First-principles data

1. reaction SiCl₃I(a) → SiCl₂I(a) + Cl(a) on RhSi(011) in the MnP structure with Si termination (axes b < a < c): harmonic transition-state theory on RPBE//rev-vdW-DF2 (remark: further bonds break past the saddle) log10 k_b (s⁻¹ per site, unit coverages) at 300 °C -1.1, log10 of the reactive sticking probability at 300 °C -10.2